{"compound": "interstitial N at the metastable form of the coincidence interface of NiAl(110) with N-terminated wurtzite AlN(000-1)", "system": "lowest-energy interstitial position, area per solute 0.93 nm², commensurate at 8:11 surface cells, twist angle of 12.4°, in-plane strains of 3.7% and -2.7% in AlN", "method": "r2SCAN", "remark": "not checked against measurements; an idealized interface, with no sites tried inside the AlN; the clean interface may be only metastable", "segregation energy, E_seg, with the solute at an interstitial site in bulk NiAl as reference (negative for attraction) [eV]": -1.72}
{"compound": "interstitial C at the coincidence interface of NiAl(110) with Ru(0001)", "system": "most stable interstitial site, one solute atom per 0.93 nm², matched at 8:15 surface cells, rotated by 30°, Ru strained by -0.2% and -2.2%", "method": "r2SCAN", "remark": "not checked against measurements; an idealized interface, with no sites tried inside the Ru", "segregation energy, E_seg, with the solute at an interstitial site in bulk NiAl as reference (negative for attraction) [eV]": -2.37}